{"compound": "PbFCl-type strontium fluorobromide", "method": "HSE06", "E_f [eV atom⁻¹]": -3.24}